Computed values

| compound | symmetry | system | method | result |
|---|---|---|---|---|
| Mn$_2$FeNi$_9$ | P$\bar{3}$m1, trigonal | - | rVV10 | DOS within ~0.4 eV of E$_F$ 0.939 states/eV per atom; spin polarization ratio near the Fermi energy -6.83 %; maximum spin magnetic moment on a single atom 3.195 μ_B |
| Ta5MoSi8 | Amm2 | - | GGA-PBEsol | DOS within ~0.4 eV of E$_F$ 0.408 states/eV per atom |
| MnCo3Al2 | P-3m1 | +1.5% uniaxial strain along [0001] | r²SCAN | DOS within ~0.4 eV of E$_F$ 0.536 states/eV per atom; spin polarization ratio near the Fermi energy 36.93 %; maximum spin magnetic moment on a single atom 2.945 μ_B |
| Ba$_3$Mn$_2$O$_3$S$_4$ | P6$_3$, hexagonal | - | r2SCAN+rVV10 | DOS within ~0.4 eV of E$_F$ 0.181 states/eV per atom; spin polarization ratio near the Fermi energy 99.19 %; maximum spin magnetic moment on a single atom 3.822 μ_B |
| FePd$_2$Au | P4/mmm, tetragonal | FM configuration | PBEsol+SOC | DOS within ~0.4 eV of E$_F$ 0.726 states/eV per atom; maximum spin magnetic moment on a single atom 2.984 μ_B; maximum on-site orbital magnetic moment (absolute value) 0.053 μ_B |
| FePdSe$_4$ | P2$_1$/c, monoclinic | - | r²SCAN | DOS within ~0.4 eV of E$_F$ 0.620 states/eV per atom; Hill-averaged shear modulus G$_H$ 47.84 GPa; Young's modulus (Voigt–Reuss–Hill average) 124.7 GPa; Poisson's ratio from the Hill-averaged bulk and shear moduli 0.303; polycrystalline P-wave velocity 4.790 km/s; polycrystalline transverse sound velocity 2.545 km/s |
| NbW$_3$Se$_7$Te | P3m1, trigonal | - | HSE06+D3(BJ) | DOS within ~0.4 eV of E$_F$ 0.230 states/eV per atom |
| Cu2GaMnSe4 | C2 | - | SOGGA11 | DOS within ~0.4 eV of E$_F$ 0.339 states/eV per atom; spin polarization ratio near the Fermi energy 76.83 %; maximum spin magnetic moment on a single atom 3.829 μ_B |
| U2CoS5 | C2/c | +1.5% biaxial strain in the (001) plane | PBEsol+SOC | DOS within ~0.4 eV of E$_F$ 1.419 states/eV per atom; maximum spin magnetic moment on a single atom 1.233 μ_B; maximum on-site orbital magnetic moment (absolute value) 1.388 μ_B |
| ScAu$_6$Zn | C2/m, monoclinic | P4/mmm ordering | HSE | DOS within ~0.4 eV of E$_F$ 0.364 states/eV per atom |
| Ba3Nb2SnO9 | P-3m1 | +1% biaxial strain in the (10-10) plane | DFT-LDA | DOS within ~0.4 eV of E$_F$ 0.289 states/eV per atom |
| In$_2$MnSn$_2$S$_6$ | C2/m, monoclinic | - | GGA-PBEsol | DOS within ~0.4 eV of E$_F$ 0.264 states/eV per atom; spin polarization ratio near the Fermi energy 1.04 %; maximum spin magnetic moment on a single atom 4.090 μ_B |
| Al$_9$In$_3$N$_2$ | P$\bar{3}$m1, trigonal | - | GGA-PBEsol | DOS within ~0.4 eV of E$_F$ 0.350 states/eV per atom |
| 1T-VTe2 | P-3m1 | spins alternating (10-11) planes | rev-vdW-DF2 | DOS within ~0.4 eV of E$_F$ 0.840 states/eV per atom; maximum spin magnetic moment on a single atom 0.914 μ_B; energy relative to the ferromagnetically initialized configuration 3.82 meV per V atom |
| TaNb$_6$WC$_4$ | P3m1, trigonal | - | r2SCAN-L | DOS within ~0.4 eV of E$_F$ 0.418 states/eV per atom |
| Ta$_2$NbWCo$_8$ | P$\bar{4}$m2, tetragonal | - | MS2 | DOS within ~0.4 eV of E$_F$ 1.344 states/eV per atom |